Calculated properties

Crystal & Space group & Case & Functional & Remark & E$_{surf}$ [J m⁻²] \\
\hline
Gd3CdAlS7 & P63 & (11-21) surface & r2SCAN & - & 0.69 \\
trigonal DyAl$_2$Ge$_2$ & P$\bar{3}$m1 & (0001) slab & r2SCAN & - & 0.82 \\
hexagonal ZrFe$_3$Si$_2$ & P6/mmm & (21$\bar{3}$0) slab & r2SCAN & - & 2.47 \\
cubic InGa$_3$As$_4$ & P$\bar{4}$3m & (331) slab & r2SCAN+rVV10 & may be polar & 0.95 \\
hexagonal LaZnSn & P6$_3$/mmc & (11$\bar{2}$8) slab & r2SCAN+rVV10 & - & 1.17 \\
monoclinic Sc$_2$PtGe & P2$_1$/m & (012) slab & r2SCAN & - & 1.23 \\
triclinic HgIn$_6$Te$_4$ & P$\bar{1}$ & (11$\bar{2}$) slab & r2SCAN+rVV10 & - & 0.37 \\
tetragonal Hf$_2$Pd & I4/mcm & (321) slab & r2SCAN & - & 1.91 \\